DFT results

TiGePo [P4/nmm] was studied in r²SCAN, where its electrical resistivity at 300 K equals 20 uOhm cm.
KPt2 [Fd-3m] was studied in GGA-PBEsol, where its electrical resistivity at 300 K equals 13 uOhm cm.
YAlGe [Cmcm] was studied in GGA-PBEsol, where its electrical resistivity at 300 K equals 19 uOhm cm.
ScTe [P6_3/mmc] was studied in GGA-PBEsol, where its electrical resistivity at 300 K equals 65 uOhm cm.